When interstitial nitrogen impurity in an asymmetric Σ75 coincidence boundary of fcc copper, (3 $\bar{4}$ 0)/(2 $\bar{1}$1 10), 52.2° (site ranked 64 of 90 by stability with a machine-learned interatomic potential (1 = most stable), 1.04 solute atoms/nm²) is calculated with r²SCAN, the min. N-Cu interatomic distance, d$_{min}$ is 1.90 Å, the Bader charge on the nitrogen solute is -1.25 e and the volume of the Voronoi polyhedron around the N solute is 7.4 Å³.